Calculated properties

formula & symmetry & functional & remark & mixing enthalpy with respect to Cc Cs2Te3 and Cc Cs2Se3 [meV per atom] \\
\hline
Cs4Te5Se & Cm & revTPSS & doubtful: it includes the strain energy of another functional's geometry & 22.52 \\
Cs2TeSe2 & Cmc2_1 & revTPSS & doubtful: it includes the strain energy of another functional's geometry & -52.34 \\